Compound & Case & Method & Remark & Result \\
\hline
amorphous SiO2 with 4.1 OH per nm² & reaction [C7H17NO2Si]H* + Ru(EtCp)2 → [C7H17NO2Si]Ru(EtCp)* + EtCpH (Ru(EtCp)2 = bis(ethylcyclopentadienyl)ruthenium) at a full inhibitor layer of (3-aminopropyl)triethoxysilane (bound by APTES + H* → SiC7H18NO2* + C2H6O; 1.4 per nm²), 1.45 nm² cell, gas at 10 Pa & transition-state theory on ωB97M-V//r2SCAN+rVV10 & not checked against measurements; an unconfirmed saddle; one patch of a glass that a learned potential made; the separated products may be too high; the slab has a lower form; with estimated vibrations & lg(r$_{net}$ / s⁻¹) per site, competing pathways excluded, T = 150 °C -30.4; lg(r$_{net}$ / s⁻¹) per site, competing pathways excluded, T = 250 °C -24.9; lg(r$_{net}$ / s⁻¹) per site, competing pathways excluded, T = 350 °C -21.4 \\
a-Si$_3$N$_4$ slab terminated by NH$_2$ (4.3 nm⁻²) and NH (4.3 nm⁻²) & reaction N-H* + SiH3(nBu) → N-SiH2(nBu)* + H2 (SiH3(nBu) = butylsilane), in-plane cell area 1.16 nm², pressure of the gas 10 Pa & transition-state theory on rev-vdW-DF2//r2SCAN+rVV10 & this method missed its lab check on sticking probabilities; its edge-sharing tetrahedra may be unusually reactive; one patch of a glass that a learned potential made; the slab has a lower form & lg(r$_{net}$ / s⁻¹) per site, competing pathways excluded, T = 150 °C -11.9; lg(r$_{net}$ / s⁻¹) per site, competing pathways excluded, T = 250 °C -9.9; lg(r$_{net}$ / s⁻¹) per site, competing pathways excluded, T = 350 °C -8.6; lg(r$_{net}$ / s⁻¹) per site, competing pathways excluded, T = 450 °C -7.6 \\